Calculated properties

According to r²SCAN, a substitutional boron impurity at the silicon site in 3C-silicon carbide (overall spin moment 1 μB when the defect charge is 0, 0 μB when it is -1) (remark: such barriers missed their lab check, and real ones can be far lower) has a classical capture barrier from the configuration-coordinate curves (electron capture at charge 0) of 0.10 eV. At the DD-r²SCAN level, the vacancy-tin pair (v$_{In}$–Sn$_{In}$) in cubic indium oxide (6-fold O-coordinated In site (mean distance 2.18 Å) and 6-fold O-coordinated In site (mean distance 2.19 Å), total magnetic moment 2 μB for q = +2 and 1 μB for q = +1) (remark: such barriers missed their lab check, and real ones can be far lower) shows a classical capture barrier from the configuration-coordinate curves (electron capture at charge +2) of 0.30 eV and a Marcus capture barrier (electron capture at charge +2) of 0.35 eV.